Calculated properties

the Sr2HfPbO6(010) surface (No. 14) (8.8 Å slab) was studied in hybrid DFT (HSE06), where its surface formation energy equals 1.13 J m⁻². Platinum incorporated on the lithium sublattice (Pt_{Li}) in RbLiCrO4 (No. 173) (site fraction 1/6) was studied in DFT (r2SCAN), where its mean distance between the dopant and its 4 nearest neighbours equals 2.001 angstrom and its relative change in volume per atom equals 0.469 %. the InGa4PSb4(11-20) surface (No. 160) (8.6 Å slab) was studied in r2SCAN+SOC (remark: doubtful: it includes the strain energy of another functional's geometry), where its surface formation energy equals 0.45 J m⁻². Within hybrid DFT (HSE06), hafnium incorporated on the calcium sublattice (Hf_{Ca}) in CaAu2Al (No. 194) (site fraction 1/8) (remark: doubtful: it includes the strain energy of another functional's geometry) is found to have a substitutional energy of 0.77 eV. An isolated sheet of GaSBr (No. 31) (1 ML) was studied in rVV10, where its ionization energy equals 6.73 eV. Neutral antisite gold on the palladium sublattice (Au_{Pd}) in PdAuIn4 (No. 123) (24-atom simulation cell) was studied in DFT-LDA, where its density of states within about 0.4 eV of the Fermi energy equals 0.364 states/eV per atom. the BaSnO3(11-20) surface (No. 148) (8.5 Å slab) was studied in r2SCAN+D3(BJ), where its computed energy band gap equals 2.94 eV. When bulk BaSnO3 (perovskite, Pm-3m) is measured, the band gap is 3.0 eV (approximate). the La2Zn6Ge3(10-10) surface (No. 189) (19.7 Å slab) was studied in DFT-LDA (remark: doubtful: it includes the strain energy of another functional's geometry), where its surface formation energy equals 1.20 J m⁻². LiNb3O8 (P21/c) was studied in DFT (PBEsol), where its static dielectric constant κ equals 35.6. When it is measured, the static permittivity is 34 (ceramic, at microwave frequency). Si2Ge (No. 96) was studied in DFT (PBEsol), where its elastic stiffness coefficient c44 equals 56.09 GPa, its Poisson's ratio (Voigt–Reuss–Hill average) equals 0.191, its estimated Vickers hardness (empirical correlation) equals 8.404 GPa, its longitudinal sound velocity v_l (polycrystalline) equals 6.176 km/s, its v_t (polycrystal) equals 3.819 km/s and its θ_D^el equals 472.6 K. Within mBEEF, the Cs2AgIrCl6(110) surface (No. 225) (14.2 Å slab) is found to have a CBM depth below vacuum of 5.08 eV. Within hybrid DFT (HSE06), the Nb6Mo5Co(001) surface (No. 71) (20.2 Å slab) is found to have an E_vac − E_F of 4.67 eV. Ru2RhAl3 (P4/mmm) was studied in r2SCAN-L, where its density of states within about 0.2 eV of the Fermi energy equals 0.633 states/eV per atom. A neutral missing platinum atom (v_{Pt}) (site 5 of 5) in Pt5S5Se4Te (No. 156) (45-atom cell, μ_i = μ_i(pure element)) was studied in SevenNet-0 (machine-learned potential) (remark: doubtful: it includes the strain energy of another functional's geometry), where its formation energy equals 1.90 eV. A (100) film of MnNi4Ge (about 11 Å thick (on the ordered crystal's own axes)) was studied in hybrid DFT (HSE06), where its density of states within about 0.2 eV of the Fermi energy equals 0.223 states/eV per atom, its spin polarisation near the Fermi level equals 10.11 % and its maximum local spin moment equals 3.841 μ_B. Within hybrid DFT (HSE06), neutral interstitial yttrium (Y_{i}) in Y4Ag (No. 87) (25-atom simulation cell) is found to have a density of states within about 0.4 eV of the Fermi energy of 1.013 states/eV per atom. the InBiTe2(11-20) surface (No. 160) (8.8 Å slab) was studied in DFT (r2SCAN), where its surface formation energy equals 0.25 J m⁻². Within SOGGA, the MgSc4Al5(101) surface (No. 123) (6.2 Å slab) is found to have an E_vac − E_F of 3.77 eV. A neutral missing selenium atom (v_{Se}) (4-fold site) in a sheet of YHSe2 (32-atom simulation cell) was studied in DFT (r2SCAN) (remark: doubtful), where its ionization energy equals 4.59 eV. Neutral antisite palladium on the gold sublattice (Pd_{Au}) in Pd2AuSn (No. 123) (32-atom cell, μ_i = μ_i(pure element)) was studied in optPBE-vdW (remark: doubtful: it includes the strain energy of another functional's geometry), where its formation energy equals -0.81 eV. Within DFT (PBEsol), La8Sn5Te (I-4) is found to have a density of states within about 0.4 eV of the Fermi energy of 0.793 states/eV per atom. ScCo4Al3 (No. 123) was studied in DFT (PBEsol), where its density of states within about 0.4 eV of the Fermi energy equals 0.453 states/eV per atom. W3VS6Se2 (Imm2) was studied in DFT-LDA, where its density of states within about 0.4 eV of the Fermi energy equals 0.313 states/eV per atom. The (001) surface of LaRuIn4 (Pmma) (22.2 Å film) was studied in DFT (PBEsol), where its density of states within about 0.2 eV of the Fermi energy equals 0.544 states/eV per atom. Within DFT-LDA, the PbSbO2I(100) surface (No. 63) (8.6 Å slab) is found to have an ionization energy of 5.98 eV. Hf substituting for V in V4Cr3Ir (P4/mmm) (1 in 16) was studied in DFT (PBEsol), where its density of states within about 0.4 eV of the Fermi energy equals 0.638 states/eV per atom. Mg6Bi2N (No. 225) was studied in DFT (r2SCAN), where its lattice parameter along the a axis equals 9.012 angstrom, its ρ equals 5.244 g/cm^3, its mean NN distance equals 2.406 angstrom and its average distance from Bi to its 12 nearest neighbors equals 3.187 angstrom. A neutral missing phosphorus atom (v_{P}) (next to 1 Ga and 3 In) in In4GaP2As3 (No. 1) (30-atom simulation cell) was studied in MS1 (remark: doubtful), where its net spin magnetization integrated over the cell equals 0.499 μ_B and its maximum local spin moment equals 0.057 μ_B. Silicon incorporated on the gallium sublattice (Si_{Ga}) (5-fold site) in La2Rh4Ga3Al (No. 21) (site fraction 1/9) was studied in DFT (r2SCAN), where its lattice parameter along the a axis equals 6.058 angstrom, its unit-cell edge length b equals 6.064 angstrom, its c equals 10.17 angstrom, its mean distance between the dopant and its 5 nearest neighbours equals 2.390 angstrom and its relative change in volume per atom equals -0.746 %. Ga3Al2BAs6 (No. 5) was studied in DFT (r2SCAN), where its lattice parameter along the a axis equals 5.521 angstrom, its unit-cell edge length b equals 16.59 angstrom, its c equals 5.527 angstrom and its conventional unit-cell parameter β equals 90.04 deg. An isolated sheet of In5Ga3Te4Se4 (No. 8) (1 ML) was studied in r2SCAN+D3(BJ), where its energy of cleavage equals 0.30 J m⁻². TiNiGe half-Heusler was studied in DFT (r2SCAN), where its arithmetic mean of the Voigt and Reuss shear moduli equals 94.13 GPa, its Young's modulus E in the Hill approximation equals 236.0 GPa, its elastic stiffness coefficient c11 equals 268.2 GPa, its elastic stiffness coefficient c12 equals 105.6 GPa, its elastic stiffness coefficient c44 equals 103.8 GPa and its Poisson's ratio (Voigt–Reuss–Hill average) equals 0.254.